Formula; Space group; System; Method; Net magnetic moment [μB per atom]
rhombohedral Mo2Co3; No. 166; -; DFT (PBEsol); 0.69
trigonal VHf3S4Te4; No. 156; +3.6% shear strain between [11-20] and [0001]; HSE06 hybrid DFT; 0.14